Computed values

crystal  space group  case  theory  remark  surface energy [J/m²]
tetragonal Al3CoRh2 (110)  P4/mmm  slab thickness = 8.3 Å  HSE06 hybrid DFT  doubtful: it includes the strain energy of another functional's geometry  2.12
monoclinic Al2Si2O7 (010)  P21/c  slab thickness = 14.0 Å  HSE06 hybrid DFT  -  1.13
rhombohedral Au2Pd (11-20)  R-3m  slab thickness = 8.5 Å  PET-OMAD-S (machine-learned potential)  -  1.44
tetragonal Y2SiS (101)  I41/amd  slab thickness = 10.1 Å  r2SCAN+SOC  -  1.32
tetragonal RuZr4 (110)  I4/m  slab thickness = 11.0 Å  rev-vdW-DF2  doubtful: it includes the strain energy of another functional's geometry  1.73
IrRh2CoAl4  R-3m  (10-10) surface, 3.6 Å film  r2SCAN+rVV10  doubtful: it includes the strain energy of another functional's geometry  2.66
orthorhombic CoZrMg (001)  Cmcm  slab thickness = 11.9 Å  BEEF-vdW  doubtful: it includes the strain energy of another functional's geometry  1.61
tetragonal GaIrZr4 (100)  I422  slab thickness = 13.2 Å  r2SCAN+SOC  -  2.04
rhombohedral GaIn3PSb3 (11-20)  R3m  slab thickness = 11.1 Å  MACE-MPA-0 (machine-learned potential)  -  0.39
tetragonal Ga3PtSr (100)  I4mm  slab thickness = 6.5 Å  PET-OMat-S (machine-learned potential)  -  0.74
La2PAs  R-3m  (11-20) surface, 4.3 Å film  DFT (PBEsol)  -  1.04
tetragonal Ga4CoRh3 (110)  P4/mmm  slab thickness = 4.2 Å  HSE06 hybrid DFT  doubtful: it includes the strain energy of another functional's geometry  1.50
tetragonal Co5ZrHf4 (110)  P4/mmm  slab thickness = 8.8 Å  MACE-MPA-0 (machine-learned potential)  -  1.60
VNiGa  P-6m2  (11-20) surface, 6.1 Å film  DFT (PBEsol)  -  2.29
monoclinic Co5Ir2 (001)  C2/m  slab thickness = 11.2 Å  MACE-MPA-0 (machine-learned potential)  -  2.49
Sr2CdSb2  Cmc21  (100) surface, 9.5 Å film  DFT (PBEsol)  -  0.78
orthorhombic SnAu5Y6 (010)  Cmmm  slab thickness = 7.6 Å  HISS  doubtful: it includes the strain energy of another functional's geometry  1.09
Pd3CuGa2  P4/mmm  (110) surface, 4.4 Å film  HSE06 hybrid DFT  doubtful: it includes the strain energy of another functional's geometry  1.05
ScZr5Rh6  Cmmm  (010) surface, 13.8 Å film  MACE-MPA-0 (machine-learned potential)  -  1.42
CoPd3Ni4  I4/mmm  (100) surface, 3.7 Å film  HSE06 hybrid DFT  doubtful: it includes the strain energy of another functional's geometry  1.43
tetragonal RhZr4Ge (100)  I422  slab thickness = 9.8 Å  DFT (PBEsol)  -  2.17
hexagonal CuPd3 (0001)  P63/mmc  slab thickness = 8.9 Å  DFT-LDA  -  1.79
tetragonal FeYB (100)  P4/nmm  slab thickness = 3.5 Å  HSE06 hybrid DFT  doubtful: it includes the strain energy of another functional's geometry  1.97
Ti3Nb3Ge2Si  P-62m  (10-10) surface, 5.9 Å film  DFT (PBEsol)  -  2.51
rhombohedral Sc3La2 (11-20)  R-3m  slab thickness = 3.4 Å  r2SCAN+SOC  doubtful: it includes the strain energy of another functional's geometry  1.07
rhombohedral GaNiO3 (001)  R-3  slab thickness = 8.8 Å  PET-OMat-S (machine-learned potential)  -  0.84
tetragonal Ir2HfY (110)  P4/mmm  slab thickness = 9.1 Å  DFT (PBEsol)  -  1.68
hexagonal MgCN2 (11-20)  P63/mmc  slab thickness = 8.1 Å  r2SCAN+rVV10  -  1.00
tetragonal Al3CoRhIr (110)  P4mm  slab thickness = 4.2 Å  DFT-LDA  doubtful: it includes the strain energy of another functional's geometry  2.71
MnRhNiGa  F-43m  (110) surface, 6.2 Å film  MACE-MPA-0 (machine-learned potential)  -  1.52
triclinic Ni7Co4Fe (001)  P-1  slab thickness = 12.0 Å  HSE06 hybrid DFT  doubtful: it includes the strain energy of another functional's geometry  1.63
orthorhombic SnAu3La3Mg2 (010)  Amm2  slab thickness = 13.1 Å  r2SCAN meta-GGA  -  1.15